First-principles data

Task: estimate the HSE06 on r²SCAN geometries result for the intrinsic SF on (111) in AlAs [F-43m, No. 216] (normal strain of +3% across the plane (positive = tensile), σ_⊥ held at the resulting value and its work included) (remark: not checked against measurements).
Answer: planar fault energy 15.8 mJ/m²